DFT results

ωB97X-D3(BJ) run on gaseous SOF4⁺, doublet, cation of: thionyl tetrafluoride finished: S partial atomic charge (Hirshfeld) = 0.74 e, O partial atomic charge (Hirshfeld) = 0.10 e, minimum Hirshfeld charge on a single F atom = 0.01 e, maximum Hirshfeld atomic charge q_max(F) = 0.07 e, Hirshfeld spin on S = 0.02, Hirshfeld spin on O = 0.84
ωB97X-D3(BJ) run on gaseous SCl3, name: sulfur trichloride finished: S partial atomic charge (Hirshfeld) = 0.25 e, minimum Hirshfeld charge on a single Cl atom = -0.14 e, maximum Hirshfeld atomic charge q_max(Cl) = 0.02 e, Hirshfeld spin on S = 0.42, minimum Cl atomic spin population (Hirshfeld) = 0.04, maximum Hirshfeld spin population on a single Cl atom = 0.27
ωB97X-D3(BJ) run on gaseous SF2Br⁻, singlet, anion of: bromodifluorosulfur finished: S partial atomic charge (Hirshfeld) = 0.05 e, minimum Hirshfeld charge on a single F atom = -0.28 e, maximum Hirshfeld atomic charge q_max(F) = -0.16 e, Br partial atomic charge (Hirshfeld) = -0.61 e
ωB97X-D3(BJ) run on gaseous SF4Br⁻, singlet, anion of: bromotetrafluorosulfur finished: S partial atomic charge (Hirshfeld) = 0.42 e, minimum Hirshfeld charge on a single F atom = -0.25 e, maximum Hirshfeld atomic charge q_max(F) = -0.10 e, Br partial atomic charge (Hirshfeld) = -0.64 e